Computed values

Crystal & Space group & System & Method & Remark & ²⁹Si a_iso [MHz] & A_dip(²⁹Si) (A∥ = A_iso + 2A_dip) [MHz] \\
\hline
diamond cubic Si & #227 & substitutional copper, charge +1, spin 1, about C3v symmetry, nucleus: Si with 4 Si at 2.35 to 2.38 Å, 5.87 Å from the atom with the most spin, mean of 3 alike & HSE06 hybrid DFT & the ground state is unsure; the isotropic part lacks core polarization & -5.26 & -1.79 \\
4H-SiC & - & nitrogen on the carbon site paired with a silicon monovacancy, 4H polytype, charge -1, spin 1, on the hexagonal site of C and the quasi-cubic site of Si, about Cs symmetry, nucleus: Si with 4 C at 1.82 to 1.92 Å, 3.67 Å from the atom with the most spin & DD-PBE0 on HSE06 geometries & the isotropic part lacks core polarization & 10.5 & 0.09 \\